Computed values

NiAl (Pm-3m), freestanding 0.72-nm-thick (100)-oriented thin film, 5 atomic layers, both faces Al-terminated, with 6.1 N atoms/nm² adsorbed in an ordered layer on the top face, in a competing spin state with moments of up to 0.13 μB that sum to 0.22 μB / r²SCAN / energy per 11-atom cell relative to the nonmagnetic state: -0.002 eV